tetragonal Ga4Zn3PtCa2 in P-4m2, neutral Pt(Ga) defect (site 2 of 3), 30-atom cell
functional: HISS
mean density of states in a window of roughly ±0.4 eV centred on E_F: 0.346 states/eV per atom

trigonal ordered InP0.5As0.25Sb0.25 in P3m1, neutral V(In) defect (next to 3 P and 1 Sb), 32-atom cell
functional: HSE
remark: doubtful
net magnetic moment of the simulation cell (spin only): 0.500 μ_B
maximum local spin moment: 0.222 μ_B

orthorhombic MoMg3N3 in Cmcm
functional: r²SCAN
formation energy from the elements: -0.73 eV per atom

tetragonal Au2Nb3 in I4/mmm, Mo(Au) defect, 1 in 10
functional: optB88-vdW
remark: doubtful: it includes the strain energy of another functional's geometry
ΔE_sub: 1.28 eV

monoclinic ordered Mg0.75Zn0.25O in Cm, (010)-oriented surface, 8.2 Å film
functional: r²SCAN
electron affinity: 2.63 eV

Ta3Te4 in P63/m, (0001) surface, 3.6 Å film
functional: HISS
computed bandgap: 0.00 eV

orthorhombic ordered PbS0.25Se0.75 in Pmm2, neutral V(Pb) defect (site 1 of 3), 32-atom cell
functional: r2SCAN+rVV10
mean outward relaxation of the nearest neighbours around the defect: 0.042 Å
largest displacement of a host atom: 0.126 Å

cubic GaYF6 in Fm-3m, neutral V(F) defect, 32-atom cell, from the pure elements
functional: r²SCAN
formation energy E_f: 6.23 eV

tetragonal WNb4Ge3 in I4/mcm, (100)-oriented surface, 10.0 Å film
functional: HSE
remark: doubtful: it includes the strain energy of another functional's geometry
surface formation energy: 2.61 J m⁻²

BaSr3In4P4 in I4mm
functional: r²SCAN
formation energy from the elements: -0.86 eV per atom

α-Ta5Si3, Fe(Ta) defect (site 3 of 3), 10% Fe
functional: r²SCAN
lattice parameter along the a axis: 6.514 Å
unit cell dimension c: 11.76 Å
average bond length at the dopant site (11 nearest neighbors): 2.834 Å
ΔV/V (per-atom volumes): -1.290 %

tetragonal Ni3Pt2Fe2 in I4/mmm
functional: GGA-PBEsol
lowest optical phonon frequency at Γ (imaginary shown as negative): 51.80 cm⁻¹